Q: What does r2SCAN ΔSCF give for Zn on Sn's site next to a vacancy of O in rutile SnO2 in P42/mnm (charge 0, atom: Sn with 5 O at 1.95 to 2.04 Å, 2.3 Å from the defect) (remark: such values missed their lab check, which had only other elements)?
A: The Sn 3d core-electron binding energy shift (ΔCEBE) relative to the pristine lattice is 0.56 eV, the Sn 3d initial-state CLS vs. defect-free bulk is 0.62 eV and the final-state contribution to the Sn 3d core-level shift relative to the perfect crystal is -0.06 eV.